DFT results

full-Heusler GaCo₂Hf (under uniaxial strain of -3% in the [111] direction) was studied in BEEF-vdW (remark: without LO-TO splitting), where its highest optical phonon frequency at Γ equals 239 cm⁻¹.
Within r2SCAN+SOC, CuMgSr in P4/nmm, tetragonal is found to have a mean atomic volume of 26.3 Å^3/atom.